At the PW91 level, a sheet of CdPb₅O₆ (-0.5% in-plane uniaxial strain perpendicular to the shortest lattice vector) shows a calculated band gap of 2.29 eV. According to PW91+U, Mn3NCl3 (Pm-3m) (on the lattice of Mg3NCl3) has a calculated band gap of 0.52 eV. According to GGA-PBEsol, Sr₂HfPbO₆ (P4/mmm, tetragonal) has a calculated band gap of 0.71 eV. According to GGA-PBEsol, SiGe₇ (P4̄3m, cubic) ((001) plane strained biaxially by -1.5%) (remark: doubtful: the gap is so narrow that the bands may be crossed or inverted) has a calculated band gap of 0.02 eV.